{"formula": "RbBrF2", "sg": "P6_3/mmc", "xc": "GGA-PBEsol", "direction-averaged optical dielectric constant": 2.174, "orientationally averaged refractive index in the long-wavelength limit": 1.474, "n_e − n_o": 0.199}